Simulation summary

indium(III) sulfide (space group R3̄c, #167), Au substitutional on In (Au_In), substitution level 1/12
functional: hybrid DFT (HSE06)
remark: doubtful: it includes the strain energy of another functional's geometry
substitution energy: 2.85 eV

Sc4AsTe3 (space group Cmmm), Sb substituting for As, 1 in 4
functional: hybrid DFT (HSE06)
substitution energy: 1.08 eV

BeHfSi (space group P63/mmc), Ge substituting for Si, 1 in 24
functional: PET-OMAD-S (machine-learned potential)
substitution energy: 0.35 eV

Ti₂Si₃ (space group Fmmm, #69), Sb substitutional on Si (Sb_Si) (site 1 of 2), substitution level 1/18
functional: DFT (r2SCAN)
substitution energy: 0.48 eV

Mg4PbP2As2 (space group P4/mmm), Ge substituting for As (4-fold site), 1 in 8
functional: r²SCAN+rVV10
remark: doubtful: it includes the strain energy of another functional's geometry
substitution energy: 0.15 eV

strontium orthostannate (space group P4₂/ncm, #138), H substitutional on O (H_O) (site 3 of 3), substitution level 1/16
functional: DFT (r2SCAN)
substitution energy: 5.52 eV

Al₂Ni₅Ge (space group C2/m, #12), Si substitutional on Al (Si_Al), substitution level 1/8
functional: hybrid DFT (HSE06)
substitution energy: 0.13 eV

hexagonal ditantalum nitride (space group P3̄1m, #162), F substitutional on N (F_N) (site 1 of 2), substitution level 1/9
functional: hybrid DFT (HSE06)
substitution energy: 3.29 eV

SnPd₅ (space group C2/m, #12), Pt substitutional on Pd (Pt_Pd) (site 3 of 3), substitution level 1/30
functional: MACE-MPA-0 (machine-learned potential)
substitution energy: 0.12 eV

Ru2B3 (space group P63/mmc), Se substituting for B (6-fold site), 1 in 24
functional: r²SCAN+SOC
remark: doubtful: it includes the strain energy of another functional's geometry
substitution energy: 4.24 eV

CaCu2Ga3 (space group P6/mmm), Au substituting for Cu, 1 in 12
functional: hybrid DFT (HSE06)
substitution energy: -0.31 eV

CaSc2Zr3N6 (space group P-1), Bi substituting for Zr (site 2 of 2), 1 in 9
functional: DFT (LDA)
remark: doubtful: it includes the strain energy of another functional's geometry
substitution energy: 6.92 eV

Zn₁₁HfMg (space group P1̄, #2), Al substitutional on Zn (Al_Zn) (next to 10 Zn), substitution level 1/22
functional: DFT (PBEsol)
substitution energy: 0.17 eV

AuAg2 (space group Immm), Cd substituting for Au, 1 in 9
functional: DFT (r2SCAN)
remark: doubtful
substitution energy: 0.02 eV

PtHf₂S₃Se₃, P substitutional on Se (P_Se) (site 1 of 3) in a sheet, substitution level 1/9
functional: DFT (PBEsol)
substitution energy: 1.60 eV

Ge₁₁SiC₄ (space group Pm, #6), N substitutional on C (N_C) (site 1 of 4), substitution level 1/8
functional: hybrid DFT (HSE06)
remark: doubtful: it includes the strain energy of another functional's geometry
substitution energy: 0.17 eV